DFT results

r²SCAN gives CuMg$_{2}$Ta$_{2}$O$_{8}$ (C2/c, no. 15) (remark: elastically unstable) an elastic constant (C11) of 223 GPa, an elastic constant (C12) of 92.7 GPa, an elastic constant (C13) of 97.5 GPa, an elastic constant (C22) of 228 GPa, an elastic constant (C23) of 105 GPa and an elastic constant (C33) of 303 GPa.
r²SCAN gives Y$_{2}$NbB$_{6}$ (P6/mmm, no. 191) a formation energy of -0.72 eV per atom.
HSE predicts that Ba$_{2}$FeInO$_{6}$ (Fm$\bar{3}$m, no. 225) has a sizes of the largest moments within atomic spheres (Fe) of 2.93 μB.
r2SCAN+rVV10 gives Ba$_{2}$AgNpS$_{5}$ (Cmc2$_{1}$, no. 36) an energy above hull of 64 meV/atom, a cohesive energy of 4.84 eV/atom, a density of 5.53 g/cm³ and a formation energy with spin-orbit coupling of -1.739 eV/atom.
r²SCAN gives Ca$_{2}$LaAg$_{3}$ (P4/mmm, no. 123) a permittivity at 633 nm (ε1) of -5.0 and a permittivity at 633 nm (ε2) of 8.2.
HSE gives C$_{30}$H$_{24}$Cl$_{6}$N$_{4}$O$_{8}$Zn$_{2}$ (P$\bar{1}$, no. 2) a calculated band gap of 2.89 eV.
r2SCAN+rVV10 gives MnMo6Te6 (C2/m) a magnetisation of 0.17 T and a spin polarisation at Fermi level of -54 %.
r2SCAN+rVV10 gives La4FeBi2 (I4/mmm) an interband ε2 (3 eV) of 15 and an interband ε2 (5 eV) of 11.
r²SCAN gives La$_{2}$YAg$_{3}$ (P4/mmm, no. 123) a resistivity times mean free path along worst axis of 17.3 ×10⁻¹⁶ Ω m².
r²SCAN gives TaVB3 (Cmcm) (remark: metallic, and in good metals electrons carry most of the heat) a bulk over shear modulus of 1.29, a longitudinal sound speed of 8.01 km/s, a transverse sound speed of 4.95 km/s, a mean sound speed of 5.46 km/s, a Debye temperature of 779 K and a minimum lattice thermal conductivity of 2.3 W/(m K).
r2SCAN+U+rVV10 predicts that PbCd$_{2}$MnCl$_{8}$ (P2/m, no. 10) has a sizes of spin moments (with spin-orbit coupling, Mn) of 4.49 μB.
r²SCAN gives Mn$_{3}$Co$_{4}$Ge$_{6}$ (Cmm2, no. 35) a formation energy of -0.08 eV per atom.
r²SCAN gives Y2RuAu (Fm-3m) a calculated band gap of 0.00 eV.
r²SCAN gives TiRhIr$_{2}$ (P4/mmm, no. 123) an electrons per atom (filled shells, Ti 3d) of 2.8, a band centre from the Fermi level (filled shells, Ti 3d) of -2.50 eV, an electrons per atom (filled shells, Rh 4d) of 8.2, a band centre from the Fermi level (filled shells, Rh 4d) of -2.98 eV, an electrons per atom (filled shells, Ir 5d) of 7.9 and a band centre from the Fermi level (filled shells, Ir 5d) of -3.21 eV.
r²SCAN gives EuCo9Si2 (I41/amd) an electrons per atom (filled shells, Si 3p) of 3.1 and a band centre from the Fermi level (filled shells, Si 3p) of -4.78 eV.
r2SCAN+rVV10 shifted to the HSE06 gap gives K2BaHgCl6 (R3) an onset of direct absorption at 1 per μm of 4.58 eV, a calculated onset above band gap of 0.23 eV, an onset of direct absorption at 10 per μm of 4.76 eV, a direct absorption at 589 nm of 0.00 per μm and an efficiency of an ideal solar cell 0.5 μm thick by direct absorption of 0.0 %.